First-principles data

Calculations on Zn-site Ba in wurtzite ZnO (P6_3mc, no. 186) (neutral charge state) with r2SCAN yield an on-site force constant of Ba (softest direction) of 10.8 eV/Å², an on-site force constant of Ba (intermediate direction) of 11.1 eV/Å² and an on-site force constant of Ba (stiffest direction) of 11.1 eV/Å².